crystal, space group, functional, remark, result
intermetallic YbCd2Sn, P4/mmm, BEEF-vdW, -, volume 26 Å³/atom
intermetallic Tm2Cd6Zn, C2/m, DFT-PBEsol, -, "mean linear thermal expansion at 300 K in the full quasi-harmonic approximation by PBEsol 22.2 10⁻⁶/K; share of the other modes' expansion at 300 K that stiffening modes cancel, by PBEsol 0.0 %; mismatch with 21 × 10⁻⁶/K of the mean linear thermal expansion at 300 K by PBEsol 1.6 10⁻⁶/K"
sodium silver tin telluride NaAgSn2Te3, R3m, r²SCAN+rVV10, without LO-TO splitting, top optical phonon 215 cm-1
CdSb8As, R3m, r²SCAN+rVV10, -, volume 29 Å³/atom
calcium gallium oxide Ca2Ga2O5, Ima2, "r²SCAN, of the electrons alone, at long wavelengths", -, refractive index 1.902; birefringence 0.026
GdCo2RhB2, Cmmm, DFT-r2SCAN, -, volume 12 Å³/atom
magnesium indium boride Mg3In2B2, P-6m2, "phonons alone in PBEsol, at 300 K", -, mean free path of electrons at 300 K 13.3 nm
NaHfRuH6, R3, DFT-r2SCAN, -, energy of formation -0.3 eV/atom
Ba2P7Br, P21/m, r²SCAN+rVV10, -, energy of formation -0.9 eV/atom
ordered K1.5Na0.5SO4, P-3m1, DFT-HSE06, -, theoretical least direct gap 7.57 eV
C15 HfZn2, -, DFT-PBE, -, density 10.35 g/cm³; energy above competing phases 15 meV/atom; cohesive energy 3.09 eV/atom; states at Fermi level 0.77 per eV per atom
antimony triiodide, Pnma, r²SCAN+D4, -, net moment 0.0 μB/atom